Simulation summary

a single Rh adatom on Rh(111) with 25% of the surface-layer atoms replaced by Co was studied in RPBE (remark: the same calculation in r2SCAN+rVV10 missed its lab check on metal adatoms; the added element's arrangement is assumed), where its adsorption energy from the free atom (negative if bound) equals -3.960 eV.

a single Cu adatom on Ru(0001) with Zn in a quarter of its top layer was studied in r²SCAN+rVV10 (remark: this method missed its lab check on metal adatoms; the slab's magnetism may be an artefact; the added element's arrangement is assumed), where its adsorption energy from the free atom (negative if bound) equals -3.532 eV.

one adsorbed Na atom on an Cu(100) substrate was studied in DFT-PBEsol (remark: the same calculation in r2SCAN+rVV10 missed its lab check on metal adatoms), where its adsorption energy from the free atom (negative if bound) equals -2.031 eV.

Within r²SCAN+rVV10, a single Ag adatom on a pseudomorphic monolayer Ag film on W(110) (remark: this method missed its lab check on metal adatoms; the clean slab's structure differs between functionals; the added element's arrangement is assumed) is found to have an adsorption energy from the free atom (negative if bound) of -2.722 eV.

a single Mo adatom on Mo(110) with 25% of the surface-layer atoms replaced by Sb was studied in r²SCAN+rVV10 (remark: this method missed its lab check on metal adatoms; the added element's arrangement is assumed), where its adsorption energy from the free atom (negative if bound) equals -3.729 eV.

Within DFT-PBEsol, a single Cu adatom on Ta(110) under 1.5% of biaxial compression (remark: the same calculation in r2SCAN+rVV10 missed its lab check on metal adatoms) is found to have an adsorption energy from the free atom (negative if bound) of -4.004 eV.

Within r²SCAN+rVV10, a single Ir adatom on two layers of pseudomorphic Cu on Ir(111) (remark: this method missed its lab check on metal adatoms; the adatom is metastable, as it's lower once it enters or rearranges the surface; it's partly embedded in the top layer; the program warned about an electronic state; the added element's arrangement is assumed) is found to have an adsorption energy from the free atom (negative if bound) of -5.034 eV.

a single Ru adatom on diamond(111), with one H on each top C atom was studied in HSE06+D3(BJ)//r²SCAN+rVV10 (remark: the same calculation in r2SCAN+rVV10 missed its lab check on metal adatoms; it has partly or wholly broken a bond of the surface), where its adsorption energy from the free atom (negative if bound) equals -0.846 eV.

a single Rh_ad on Si(111) with all top-layer Si atoms singly Cl-terminated was studied in rev-vdW-DF2 (remark: the same calculation in r2SCAN+rVV10 missed its lab check on metal adatoms; the adatom is metastable, as it's lower once it enters or rearranges the surface; it lies within the top layers, so is no ordinary adatom), where its adsorption energy from the free atom (negative if bound) equals -4.937 eV.

Within r²SCAN+rVV10, a single Rh adatom on TiN(111), with a full layer of O in the places of the next N (remark: this method missed its lab check on metal adatoms; an idealized termination) is found to have an adsorption energy from the free atom (negative if bound) of -2.328 eV.